First-principles data

With HSE06 ΔSCF on r²SCAN geometries, we obtain for the nearest metal to an H on metal at an O vacancy holding two H (charge +2) in amorphous indium gallium zinc oxide with an atomic ratio of In:Ga:Zn = 3:1:2 (remark: not checked against measurements; a learned potential made the glass; without the cell's charged background, about 0.2 eV higher per unit of positive charge; some sites include a lasting rearrangement of the glass) a ΔE$_B$(In 3d) relative to the In average in the defect-free film (mean of 4 sites where the atom is In) of 0.27 eV, an In 3d binding energy minus its mean value in the defect-free film (minimum over 4 In sites) of -0.11 eV and an In 3d core-level binding energy shift relative to the In average in the defect-free film (maximum over 4 sites where the atom is In) of 0.52 eV. Calculations on an In atom (neighbours O at 2.02, 2.06, 2.11, 2.25 and 2.27 Å; nearest metal Zn at 3.14 Å; 2.31 Å from the defect) at an O vacancy (charge +2; the missing O was bonded to 2 In and 2 Zn; nearest metals Zn at 1.7 Å, In at 2.2 Å, In at 2.3 Å, Zn at 2.9 Å and Zn at 3.2 Å) in a-In-Zn-O (cation ratio In:Zn = 1:2) with LAK ΔSCF on r²SCAN geometries (remark: not checked against measurements; a learned potential made the glass; without the cell's charged background, about 0.2 eV higher per unit of positive charge) yield an In 3d chemical shift in binding energy, referenced to the average of all In sites in the defect-free film of -0.07 eV. With LAK ΔSCF on r²SCAN geometries, we obtain for an In atom (with a share of the trapped electrons; neighbours O at 2.09, 2.15, 2.29 and 2.33 Å; nearest metal In at 2.67 Å; 3.69 Å from the defect) at interstitial H (charge -1; as a hydroxyl; nearest metals Ga at 2.4 Å, Zn at 2.4 Å, In at 2.5 Å, In at 2.8 Å and Ga at 3.3 Å) in amorphous InGaZnO$_4$ cooled from the melt at 3 K/ps (remark: not checked against measurements; a learned potential made the glass; it may ionize in a larger cell; metals trap two of the electrons, and in HSE06 such forms are almost never as stable as charge +1; includes a lasting rearrangement of the glass; without the cell's charged background, about 0.2 eV higher per unit of positive charge) an In 3d chemical shift in binding energy, referenced to the average of all In sites in the defect-free film of -0.60 eV. With LAK ΔSCF on r²SCAN geometries, we obtain for an In atom (neighbours O at 2.13, 2.14, 2.19 and 2.23 Å; H at 1.83 Å; nearest metal Ga at 2.96 Å; 1.83 Å from the defect) at an O vacancy holding one H (charge -1; as H on metal; the missing O was bonded to 2 In and 1 Ga; nearest metals Ga at 1.7 Å, In at 1.8 Å, In at 2.2 Å, Ga at 3.1 Å and Ga at 3.4 Å) in amorphous indium gallium zinc oxide with an atomic ratio of In:Ga:Zn = 3:2:1 (remark: not checked against measurements; a learned potential made the glass; it may ionize in a larger cell; metals trap two of the electrons, and in HSE06 such forms are almost never as stable as charge +1; without the cell's charged background, about 0.2 eV higher per unit of positive charge) an In 3d chemical shift in binding energy, referenced to the average of all In sites in the defect-free film of 0.08 eV. With LAK ΔSCF on r²SCAN geometries, we obtain for the metal atom (of those within 4 Å) whose 1s level changes most at an O vacancy (charge +2) in a-In-Zn-O (cation ratio In:Zn = 2:1) (remark: not checked against measurements; a learned potential made the glass; without the cell's charged background, about 0.2 eV higher per unit of positive charge; some sites aren't minima in HSE06; some sites include a lasting rearrangement of the glass) a ΔE$_B$(In 3d) relative to the In average in the defect-free film (mean of 24 sites where the atom is In) of 0.23 eV, an In 3d binding energy minus its mean value in the defect-free film (minimum over 24 In sites) of -0.16 eV, an In 3d core-level binding energy shift relative to the In average in the defect-free film (maximum over 24 sites where the atom is In) of 0.76 eV, a ΔE$_B$(In 3d) relative to the In average in the defect-free film (mean of the 5 sites coordinated to 4 O) of 0.36 eV, a ΔE$_B$(In 3d) relative to the In average in the defect-free film (mean of the 16 sites coordinated to 5 O) of 0.19 eV and a ΔE$_B$(In 3d) relative to the In average in the defect-free film (mean of the 3 sites coordinated to 6 O) of 0.19 eV. Calculations on an In atom (with a share of the trapped electrons; neighbours O at 2.12, 2.14, 2.22 and 2.25 Å; nearest metal In at 3.16 Å; 2.46 Å from the defect) at interstitial H (charge -1; as a hydroxyl; nearest metals In at 2.5 Å, In at 2.7 Å, In at 2.8 Å, In at 2.9 Å and In at 2.9 Å) in amorphous form of In$_2$O$_3$ with r²SCAN ΔSCF (remark: not checked against measurements; a learned potential made the glass; it may ionize in a larger cell; metals trap two of the electrons, and in HSE06 such forms are almost never as stable as charge +1; includes a lasting rearrangement of the glass; without the cell's charged background, about 0.2 eV higher per unit of positive charge) yield an In 3d chemical shift in binding energy, referenced to the average of all In sites in the defect-free film of -0.41 eV. Calculations on an In atom (neighbours O at 2.13, 2.15, 2.18 and 2.31 Å; H at 1.78 Å; nearest metal Ga at 3.18 Å; 1.78 Å from the defect) at an O vacancy holding one H (charge -1; as H on metal; the missing O was bonded to 2 In and 2 Ga; nearest metals Ga at 2.3 Å, In at 2.3 Å, Ga at 2.5 Å, In at 2.7 Å and Ga at 2.8 Å) in a-In-Ga-O (cation ratio In:Ga = 1:1) with LAK ΔSCF on r²SCAN geometries (remark: not checked against measurements; a learned potential made the glass; it may ionize in a larger cell; metals trap two of the electrons, and in HSE06 such forms are almost never as stable as charge +1; without the cell's charged background, about 0.2 eV higher per unit of positive charge) yield an In 3d chemical shift in binding energy, referenced to the average of all In sites in the defect-free film of -0.09 eV. With LAK ΔSCF on r²SCAN geometries, we obtain for an In atom (with a share of the trapped electrons; neighbours O at 2.23, 2.33, 2.41 and 2.53 Å; nearest metal Ga at 3.05 Å; 3.9 Å from the defect) at interstitial H (charge -1; as a hydroxyl; nearest metals Ga at 2.3 Å, Ga at 2.5 Å, Ga at 2.5 Å, Ga at 2.6 Å and Ga at 2.7 Å) in amorphous indium gallium zinc oxide with an atomic ratio of In:Ga:Zn = 1:4:1 (remark: not checked against measurements; a learned potential made the glass; it may ionize in a larger cell; metals trap two of the electrons, and in HSE06 such forms are almost never as stable as charge +1; without the cell's charged background, about 0.2 eV higher per unit of positive charge) an In 3d chemical shift in binding energy, referenced to the average of all In sites in the defect-free film of -0.72 eV. With LAK ΔSCF on r²SCAN geometries, we obtain for an In atom (with a share of the trapped electrons; neighbours O at 2.25, 2.26, 2.29 and 2.61 Å; nearest metal Ga at 2.73 Å; 2.8 Å from the defect) at interstitial H (charge -1; as a hydroxyl; nearest metals Ga at 2.5 Å, Ga at 2.5 Å, Ga at 2.8 Å, In at 2.8 Å and In at 3.0 Å) in amorphous indium gallium zinc oxide with an atomic ratio of In:Ga:Zn = 1:2:1 (remark: not checked against measurements; a learned potential made the glass; it may ionize in a larger cell; metals trap two of the electrons, and in HSE06 such forms are almost never as stable as charge +1; includes a lasting rearrangement of the glass; without the cell's charged background, about 0.2 eV higher per unit of positive charge) an In 3d chemical shift in binding energy, referenced to the average of all In sites in the defect-free film of -0.34 eV. With LAK ΔSCF on r²SCAN geometries, we obtain for an In atom (with a share of the trapped electrons; neighbours O at 2.15 and 2.55 Å; H at 2.34 Å; nearest metal Zn at 2.95 Å; 2.34 Å from the defect) at an O vacancy with one H 3.7 Å away (charge -1; as H on metal; the missing O was bonded to 1 In, 1 Ga and 1 Zn; the metals nearest to the vacant site are In at 2.2 Å, In at 2.6 Å, Ga at 3.3 Å, Zn at 3.6 Å and Ga at 3.8 Å) in amorphous indium gallium zinc oxide with an atomic ratio of In:Ga:Zn = 2:1:1 (remark: not checked against measurements; a learned potential made the glass; it may ionize in a larger cell; metals trap two of the electrons, and in HSE06 such forms are almost never as stable as charge +1; includes a lasting rearrangement of the glass; without the cell's charged background, about 0.2 eV higher per unit of positive charge) an In 3d chemical shift in binding energy, referenced to the average of all In sites in the defect-free film of -0.55 eV. With LAK ΔSCF on r²SCAN geometries, we obtain for an In atom (with a share of the trapped electrons; neighbours O at 2.06, 2.18 and 2.20 Å; nearest metal In at 2.79 Å; 2.01 Å from the defect) at an O vacancy (charge 0; the missing O was bonded to 4 In; nearest metals In at 2.0 Å, In at 2.1 Å, In at 2.5 Å, In at 2.7 Å and Ga at 3.4 Å) in amorphous indium gallium zinc oxide with an atomic ratio of In:Ga:Zn = 4:1:1 (remark: not checked against measurements; a learned potential made the glass) an In 3d chemical shift in binding energy, referenced to the average of all In sites in the defect-free film of -0.21 eV. With r²SCAN ΔSCF, we obtain for an In atom (with a share of the trapped electrons; neighbours O at 2.12, 2.13, 2.23 and 2.34 Å; nearest metal In at 2.90 Å; 1.53 Å from the defect) at an O vacancy (charge 0; the missing O was bonded to 3 In; nearest metals In at 1.5 Å, In at 1.9 Å, In at 2.7 Å, In at 2.8 Å and Zn at 2.9 Å) in a-In-Zn-O (cation ratio In:Zn = 5:1) (remark: not checked against measurements; a learned potential made the glass) an In 3d chemical shift in binding energy, referenced to the average of all In sites in the defect-free film of 0.18 eV.